DFT results

RPA@r2SCAN predicts that L11 PdAg [R-3m] has an E_f of -0.10 eV atom⁻¹.